Simulation summary

compound & symmetry & case & method & result & measured \\
\hline
rhombohedral LaNaO6Zr2 & R3, no. 146 & on the lattice of NaLaTi2O6 & DFT-HSE06 & theoretical bandgap 5.81 eV & - \\
Sn5CdTe6 & C2/m & - & DFT-r2SCAN & minimum first-shell distance around Te 3.094 Å; distance from Te to its farthest first-shell neighbor 3.224 Å & - \\
hexagonal B2Ti & - & +1.12% shear strain between [1-100] and [11-20] & DFT-PBEsol & theoretical bandgap 0.00 eV & unstrained B2Ti (P6/mmm): band gap = 0 eV (a metal, no gap) \\
monoclinic Al3Ir7 & C2/m, no. 12 & - & MACE-MPA-0 (machine-learned potential) & bulk modulus K 304 GPa & - \\
orthorhombic CoFe3Ni7Pt & Pmmm, no. 47 & - & EAM (force field) & average volume per atom 11.3 A^3/atom & - \\
half-Heusler GeInLi & - & - & DFT-r2SCAN & Hill-averaged Poisson ratio 0.179; polycrystalline P-wave velocity 4.557 km s⁻¹; vt (polycrystal) 2.850 km s⁻¹; θD^el 338.6 K & - \\
tetragonal FeMgPd6 & P4/mmm, no. 123 & +2% biaxial strain in the (001) plane & DFT-PBEsol & strain energy Es 4.687 meV atom⁻¹; avg. in-plane stress (+ = tension) 2.518 GPa & - \\
tetragonal Ca2O4V & I4/mmm, no. 139 & on the lattice of Sr2VO4 & DFT-PBEsol & theoretical bandgap 0.00 eV & - \\